Task: estimate the r²SCAN result for tetragonal MgPd2Ga (I4/mmm).
Answer: modulus of elasticity in shear 34 GPa and modulus of elasticity 94 GPa

Task: estimate the r²SCAN result for orthorhombic Th2Ni2In (Cmmm).
Answer: modulus of elasticity in shear 34 GPa and modulus of elasticity 91 GPa

Q: What does r2SCAN+rVV10 give for monoclinic In2HfI6 (P2_1/c)?
A: The modulus of elasticity in shear is 6 GPa and the modulus of elasticity is 15 GPa.

Task: estimate the r2SCAN+rVV10 result for monoclinic BiCu2SbS4 (P2_1/c).
Answer: modulus of elasticity in shear 29 GPa and modulus of elasticity 74 GPa

Task: estimate the r2SCAN+rVV10 result for orthorhombic Bi3In2O2F11 (Pnma).
Answer: modulus of elasticity in shear 34 GPa and modulus of elasticity 90 GPa

Task: estimate the r²SCAN result for monoclinic GdWO4Cl (C2/m).
Answer: modulus of elasticity in shear 20 GPa and modulus of elasticity 55 GPa

Q: What does r²SCAN give for tetragonal K2MgB4N4H20 (I4_1/a)?
A: The modulus of elasticity in shear is 6 GPa and the modulus of elasticity is 15 GPa.

Task: estimate the r²SCAN result for V3Ni9Cu4 (P21/m).
Answer: modulus of elasticity in shear 91 GPa and modulus of elasticity 239 GPa

Q: What does r²SCAN give for SrLaZnSbO6 (P-1)?
A: The modulus of elasticity in shear is 62 GPa and the modulus of elasticity is 164 GPa.

Task: estimate the r²SCAN result for La2NS (P63/mmc).
Answer: modulus of elasticity in shear 49 GPa and modulus of elasticity 127 GPa

Q: What does r²SCAN give for monoclinic La2HfRuO6 (P2_1/c)?
A: The modulus of elasticity in shear is 58 GPa and the modulus of elasticity is 157 GPa.

Task: estimate the r²SCAN result for tetragonal Zr3Co39Ga38 (P4/m).
Answer: modulus of elasticity in shear 80 GPa and modulus of elasticity 209 GPa